HSEsol predicts that triuranium silicide [#140] has a m_spin(U) of 1.20 Bohr magnetons.